First-principles data

With r2SCAN, we obtain for Ta6CN2 (P312) (+1.6% biaxial strain in the (10-10) plane, other dimensions held) a mean distance to the nearest neighbour of 2.181 Å, a shortest distance from C to its first shell of neighbours of 2.184 Å and a longest distance from C to its first shell of neighbours of 2.204 Å. Calculations on Sn7Ge (P-43m) with PBE yield a volume of 35 Å³/atom.